Computed values

formula & case & theory & remark & result \\
\hline
corundum (alumina) & bromine incorporated on the oxygen sublattice (Br$_{\mathrm{O}}$), with the pure elements as reservoirs & HSE06 & a lower state may be missing; not checked against measurements & formation energy with Fermi level in mid gap 8.88 eV; most stable charge with Fermi level in mid gap 1 e; formation energy with Fermi level at valence band top (charge +3) 3.89 eV; formation energy with Fermi level at valence band top (charge +1) 4.83 eV \\
F_O in amorphous In-Ga-Zn-O (In:Ga:Zn = 10:1:1) & at an O site originally bonded to In at 2.08 Å, Zn at 2.09 Å, In at 2.11 Å, In at 2.52 Å, Fermi level at the conduction band minimum, against ½F2 and ½O2 & r²SCAN & a learned potential made the glass; not checked against measurements; one site in one model; may include the glass's own relaxation; the ion has left its site, so it's more like an interstitial near a neutral vacancy; in a larger cell the conduction band may take its electrons & formation energy (charge -1) 0.45 eV \\
Ge (Fd-3m) substitutionally doped with 1.4×10²¹ cm⁻³ As (3.12 at.%) & periodic array of neutral dopants, at the undoped r2SCAN lattice, no spin-orbit coupling, conduction band edge taken at L & TASK on r²SCAN geometries & not checked against measurements; the Fermi level is uncertain; the sampled k-points may miss some valleys & Fermi level above the conduction band edge 0.533 eV \\
Cr(110)/w-GaN(0001)/Cr(110) capacitor in short circuit & 8 cation planes thick, bcc Cr strained to fit the film, single domain, planes counted from the interface that the polarization points away from & r²SCAN+rVV10 & not checked against measurements; an interface reacted & mean cation Bader charge in cation plane 7 1.61 e; mean cation Bader charge in cation plane 8 1.10 e \\
the gas-phase dissociative ionization e⁻ + SiCl3(NSi2H6) → SiCl2(NSi2H6)⁺ + Cl + 2 e⁻ & - & B2GP-PLYP-D3(BJ)//ωB97X-D3(BJ) & not checked against measurements & thermochemical threshold energy at 0 K 11.54 eV \\
dissociation of NbS$_2$⁻ into NbS⁻ and S in the gas phase & - & ωB97M-V//ωB97X-D3(BJ) & not checked against measurements; a ground state's spin is unsure; spin-contaminated & dissociation energy at 0 K 5.83 eV \\
gaseous [TaI5]2 & - & PBE0-D3(BJ) & - & dipole moment 0.00 D; HOMO energy -7.10 eV; theoretical HOMO-LUMO gap 3.03 eV; zero-point energy 18.2 kJ/mol; standard entropy at 298 K 751 J/(mol K); harmonic wavenumber of the strongest infrared band 204 cm-1 \\
glassy InGaZnO$_4$ & O atom (bonded to 2 Ga and 1 Zn; 3.50 Å from the defect) at an O vacancy holding two H (charge 0; as two H on metals; the missing O was bonded to 2 Ga and 1 Zn; nearest metals Ga at 1.9 Å, Zn at 2.1 Å, Ga at 2.5 Å, Ga at 3.1 Å and Zn at 3.4 Å) & r²SCAN & such values missed their lab check; a learned potential made the glass & quadrupole coupling C_Q of ¹⁷O 4.19 MHz; field-gradient asymmetry η 0.28 \\
the reaction CH3N* → CH2N* + H* on Si/Ti-terminated C54-TiSi2(131) (axes a < b < c) & - & harmonic transition-state theory on rev-vdW-DF2 & this method missed its lab check on barriers & log10 of the forward rate constant in s⁻¹ (200 °C) 5.6; log10 of the forward rate constant in s⁻¹ (300 °C) 6.8; log10 of the forward rate constant in s⁻¹ (400 °C) 7.7; log10 of the backward rate constant in s⁻¹ (300 °C, per site at unit coverages) 9.3 \\
amorphous multicomponent oxide with In, Ga and Zn cations in a mole ratio of 4:1:1 & O atom (bonded to 1 In and 2 Ga; 3.12 Å from the defect) at interstitial H (charge -1; as H on metal; nearest metals In at 1.8 Å, Zn at 2.1 Å, In at 2.6 Å, Zn at 2.8 Å and In at 3.0 Å) & LAK on r²SCAN geometries & such values missed their lab check; a learned potential made the glass; usually not the lowest form at this charge & quadrupole coupling C_Q of ¹⁷O 4.65 MHz \\
a-SiO$_2$ with an OH site density of 4.1 sites/nm² & reaction O-H* + Ru(dmpd)2 → O-Ru(dmpd)* + Hdmpd (Ru(dmpd)2 = bis(2,4-dimethylpentadienyl)ruthenium) at a full inhibitor layer of (dimethylamino)trimethylsilane (bound by SiMe3(NMe2) + H* → SiC3H9* + C2H7N; 2.8 per nm²), less one molecule per cell,, 1.45 nm² cell & rev-vdW-DF2//r²SCAN+rVV10 & not checked against measurements; one patch of a glass that a learned potential made; the slab has a lower form & transition-state energy (relative to the separated reactants) 0.70 eV; activation barrier (from the adsorbed state) 1.39 eV; shift of the transition-state energy by the inhibitor (inhibited less uninhibited surface, each at its best site) 0.52 eV; reaction energy (from the separated reactants to the adsorbed products) 0.40 eV; reaction energy (from the separated reactants to the separated products) 1.06 eV \\
an isolated pair of neutral Sn and Au atoms & lowest electronic state found, classical scattering by the repulsive part of the potential, Au striking Sn at rest, by laboratory energy & scalar-relativistic r²SCAN & not checked against measurements & nuclear stopping cross section (at 266 eV) 718 eV Å²; nuclear stopping cross section (at 798 eV) 1430 eV Å²; nuclear stopping cross section (at 2659 eV) 2750 eV Å²; nuclear stopping cross section (at 7978 eV) 4630 eV Å² \\